- (110)-oriented SrTiO3/SrZrO3 perovskite superlattice, alternating 1 and 3 cation planes, zero stress: HSE06 on r2SCAN+rVV10 geometries (remark: not checked against measurements) energy relative to 0.25 perovskite SrTiO3 + 0.75 perovskite SrZrO3 49.4 meV per formula unit